hydroxylated m-HfO₂(1̄11) with terminal and bridging OH coverages of 2.3 and 2.3 nm⁻², Hf atom (in C10H10ClHf; bonded to 10 C and Cl, and to O of the surface) of the adsorbed product of the step O-H* + HfCp2Cl2 → O-Hf(C5H5)2Cl* + HCl, 0.76 nm⁻² coverage; r²SCAN on r²SCAN+rVV10 geometries (remark: the product may have lower forms); net Bader charge of the hafnium atom in the ground state: 2.26 e; Bader charge of Hf with the core hole (hole charge included): 2.20 e; number of electrons gained by the adsorbate on core-hole formation from Bader analysis, which overestimates the charge transfer: 0.27